| Formula | Space group | Case | Theory | Result |
|---|---|---|---|---|
| AlIn5P4Sb2 | Cm, no. 8 | - | r2SCAN meta-GGA | theoretical density 4.858 g/cm^3; mean distance to the closest neighbouring atom 2.546 angstrom; unit-cell edge length a 15.90 angstrom; b-axis lattice constant 4.252 angstrom; unit cell dimension c 10.19 angstrom; β angle of the conventional unit cell 106.0 deg |
| AlCl6La | C2, no. 5 | - | HSE06+D3 | theoretical density 2.687 g/cm^3; mean distance to the closest neighbouring atom 2.388 angstrom; unit-cell edge length a 6.724 angstrom; b-axis lattice constant 11.69 angstrom; β angle of the conventional unit cell 111.6 deg; average distance from the La site to its 6 nearest neighbors 2.791 angstrom |
| Cs2I6Mn | Fm-3m, no. 225 | - | r2SCAN meta-GGA | theoretical density 4.701 g/cm^3; mean distance to the closest neighbouring atom 3.031 angstrom; unit-cell edge length a 11.52 angstrom; average distance from the Cs site to its 12 nearest neighbors 4.076 angstrom |
| Co5PtTaTi | Pmm2, no. 25 | - | r2SCAN meta-GGA | theoretical density 12.37 g/cm^3; mean distance to the closest neighbouring atom 2.522 angstrom; unit-cell edge length a 3.607 angstrom; b-axis lattice constant 3.659 angstrom; unit cell dimension c 7.308 angstrom; average distance from the Ta site to its 12 nearest neighbors 2.586 angstrom |
| BaLaNSe | Pca21 | - | HSE06 hybrid DFT | theoretical density 5.055 g/cm^3; mean distance to the closest neighbouring atom 2.623 angstrom; unit-cell edge length a 6.897 angstrom; b-axis lattice constant 10.73 angstrom; unit cell dimension c 6.556 angstrom; average distance from the Se site to its 4 nearest neighbors 3.233 angstrom |
| Ca2AuZn2 | Immm | - | DFT (PBEsol) | theoretical density 6.210 g/cm^3; mean distance to the closest neighbouring atom 2.792 angstrom; unit-cell edge length a 4.567 angstrom; b-axis lattice constant 5.192 angstrom; unit cell dimension c 9.198 angstrom; average distance from the Au site to its 4 nearest neighbors 2.643 angstrom |
| As3GaIn2 | P-4m2, no. 115 | - | HSE06 hybrid DFT | theoretical density 5.460 g/cm^3; mean distance to the closest neighbouring atom 2.564 angstrom; unit-cell edge length a 4.214 angstrom; unit cell dimension c 17.95 angstrom; average distance from the As site to its 4 nearest neighbors 2.585 angstrom |
| Ag2Se3Si | Cc, no. 9 | under 1.5 GPa | DFT (PBEsol) | theoretical density 6.083 g/cm^3; mean distance to the closest neighbouring atom 2.367 angstrom; minimum distance from Se to its nearest neighbors 2.241 angstrom; maximum distance from Se to its first-shell neighbors 3.581 angstrom; volumetric strain -8.308 % |